First-principles data

At the N12-SX level, a (100) slab of PtSiS (approximately 9 Å thick, with Se on the outermost S sites) shows a calculated band gap of 0.66 eV.

According to HISS, FeGeOS(010) surface (P2$_1$2$_1$2$_1$) (3.6 Å thick film) has a calculated band gap of 1.10 eV.

According to PBEsol+D3, Ag$_2$CdSiS$_2$Se$_2$(110) surface (Fmm2) (11.3 Å thick film) has a calculated band gap of 0.94 eV.

According to hybrid DFT (HSE06), Nb$_2$WMo$_4$(100) surface (Fmm2) (6.3 Å thick film) has a calculated band gap of 0.00 eV.